Computed values

- unsupported (011) nanosheet comprising 8 cationic layers of orthorhombic Pca21-Hf<sub>0.5</sub>Zr<sub>0.5</sub>O<sub>2</sub>, polar axis c, Hf and Zr in alternate planes, 1×2 cell, with 1 × (F⁻ added on the positive face and O replaced by F on the negative face) per 75 Å² cell: PBEsol on r2SCAN+rVV10 geometries (remark: not checked against measurements; includes the effect of the field from its faces' net charge; the bare film is only metastable) energy change ΔE on adding charges to the faces of the bare film by uptake of HF and loss of H<sub>2</sub>O (per pair, negative when favoured) -4.240 eV
- (001) slab in vacuum with 6 cation layers cleaved from bulk θ-Al<sub>2</sub>O<sub>3</sub> (space group C2/m), indexed on a 11.8 × 2.9 × 5.6 Å cell, 2×1 cell, with 1 × (O replaced by 2 F) on each face per 34 Å² cell: r2SCAN+rVV10 (remark: not checked against measurements) oxygen-to-fluorine substitution energy of the bare film per O replaced by 2 F (reactant HF, byproduct H<sub>2</sub>O, negative if favorable) -2.800 eV, ΔIP vs. bare film (bulk VBM reference, mean of both surfaces) -1.54 eV
- free-standing (010) slab of antipolar orthorhombic (Pbca) ZrO<sub>2</sub> with 6 cation layers, indexed on a 10.1 × 5.3 × 5.1 Å cell, with 2 H2O taken up on each face per 51 Å² cell: r2SCAN+rVV10 (remark: this method missed its lab check; the bare film is only metastable) ΔE per adsorbed H<sub>2</sub>O with respect to the clean film (negative when adsorption is favored) -2.286 eV
- slab model of the tetragonal HfO<sub>2</sub> (101) surface (P42/nmc, free-standing, 5 cation layers), indexed on a 3.6 × 3.6 × 5.2 Å cell, with 3 NH3 taken up on each face per 45 Å² cell: r2SCAN+rVV10 (remark: not checked against measurements; the bare film is only metastable; it may have no barrier to the lower form; only metastable) ΔE per adsorbed NH<sub>3</sub> with respect to the clean film (negative when adsorption is favored) -1.106 eV
- unsupported w-AlN(0001) film (P6_3mc, 2 cation layers), 2×2 cell, with 3 × (OH⁻ added on the positive face and H⁺ added on the negative face) per 33 Å² cell: LDA on r2SCAN+rVV10 geometries (remark: not checked against measurements; it may have no barrier to the lower form; rough, as the bare film leaves this phase; only metastable) ΔE<sub>rxn</sub> per pair of charges added to the faces (clean-slab reference, H<sub>2</sub>O consumed, exothermic if negative) -2.117 eV